Calculated properties

orthorhombic (Pca2_1) Hf$_{0.5}$Zr$_{0.5}$O$_2$(001) ferroelectric capacitor with Ti-terminated TiN(111) electrodes at zero bias, 8 cation planes thick, ordered alloy, rock-salt TiN strained to fit the film, abrupt single-domain model, polarization counted from cubic fluorite, with 1/6 O removed for each outermost cation at its top interface, polarized toward the top interface, at the interface that the polarization points away from | r2SCAN+rVV10 (remark: not checked against measurements) | interfacial O–Ti contact density (O in the film, Ti in the electrode) 22.7 per nm² | d$_{min}$(O_film–Ti_electrode) 2.06 Å | mean contact distance between the film's oxygen and the electrode's titanium atoms 2.16 Å | interfacial Zr–Ti contact density (Zr in the film, Ti in the electrode) 13.9 per nm² | d$_{min}$(Zr_film–Ti_electrode) 2.89 Å | mean contact distance between the film's zirconium and the electrode's titanium atoms 3.46 Å